Computed values

| Formula | Symmetry | Case | Method | V/N [Å³/atom] |
|---|---|---|---|---|
| Mg2Ga2S5 | P-3m1 | -2% biaxial strain in the (0001) plane | PET-OMat-S+D3(BJ) (machine-learned potential) | 19.3 |